CsRbLa2Si8 [C2]
functional: PET-OMat-S (machine-learned potential)
bulk modulus: 53 GPa